According to PBEsol+SOC, ZrCo3B (space group Pm-3m) (keeping the ZrRh3B lattice) has a density of states N(E) averaged over approximately EF ± 0.2 eV of 0.456 states/eV per atom and a maximum spin magnetic moment on a single atom of 0.001 μ_B.